Nb14WRh (Cmmm), neutral W-on-Nb antisite (site 4 of 6), 32-atom cell by LDA -> D(E) averaged from about 0.4 eV below to about 0.4 eV above E_F 1.046 states/eV per atom
La-Rh-Pt-In compound La3RhPt2In3 (#157) by vdW-DF2 -> D(E) averaged from about 0.4 eV below to about 0.4 eV above E_F 0.718 states/eV per atom